Simulation summary

According to r2SCAN on r2SCAN+rVV10 geometries, a slab model of the orthorhombic Pca21 ZrO₂ (111) surface (free-standing, 6 cation layers) (P ∥ c, 1×2 supercell of area 92 Å², 2 OH⁻/H⁺ adsorbate pairs on the +/− polar faces, 2 Al on Zr sites plus 1 V_O, dopants in the first cation layer at the − face) (remark: not checked against measurements; includes a lasting rearrangement of the host) has a solution energy (taking up corundum and giving off monoclinic ZrO2) of 0.536 eV per Al.

At the r2SCAN+rVV10 level, a slab model of the orthorhombic Pca21 HfO₂ (111) surface (free-standing, 6 cation layers) (polar direction c, 1×2 lateral cell, positive face capped with 2 OH⁻ and negative face with 2 H⁺, 2 Al atoms on the Hf sublattice and 1 vacant O site per 90 Å² cell, dopants confined to the outermost cation layer of the positive-polarity face) (remark: not checked against measurements; includes a lasting rearrangement of the host) shows a solution energy (taking up corundum and giving off monoclinic HfO2) of 0.349 eV per Al.

At the r2SCAN on r2SCAN+rVV10 geometries level, a freestanding anatase-phase (I41/amd) TiO₂ nanosheet with (101) faces and 6 cation layers (2×1, no adsorbates, 1 Al_Ti + 1 F_O / 39 Å², dopants in the outermost cation layer) (remark: not checked against measurements) shows a solution energy (taking up corundum and HF and giving off rutile TiO2 and H2O) of -0.590 eV per Al and a change on doping in the vacuum-level step (face near the dopants minus far face) of 0.09 eV.